Computed values

[r²SCAN+D3(BJ)] TaBSe (R-3m): formation enthalpy = -0.89 eV atom⁻¹
[PET-OMat-S+D3(BJ) (machine-learned potential)] ordered LaPtI0.75Br0.25 (Cm): formation enthalpy = -1.43 eV atom⁻¹
[r²SCAN+D3(BJ)] B1 ZnSe (remark: doubtful: it includes the strain energy of another functional's geometry): formation enthalpy = -0.54 eV atom⁻¹ [observed: ZnSe (F-43m): formation enthalpy -163 kJ/mol]
[rev-vdW-DF2] Li2TaNb5O16 (P1) (remark: doubtful: it includes the strain energy of another functional's geometry): formation enthalpy = -2.74 eV atom⁻¹
[mBEEF] Si3Ge2Sn (P3m1) (remark: doubtful: it includes the strain energy of another functional's geometry): formation enthalpy = 0.11 eV atom⁻¹
[PET-OMat-S (machine-learned potential)] InRbGeBr6 (P312): formation enthalpy = -1.12 eV atom⁻¹
[PET-MAD-S 1.6+D3(BJ) (machine-learned potential)] In7P2Sb5 (R3m): formation enthalpy = -0.20 eV atom⁻¹
[SCAN] KLiSTe4 (I-4): formation enthalpy = -0.21 eV atom⁻¹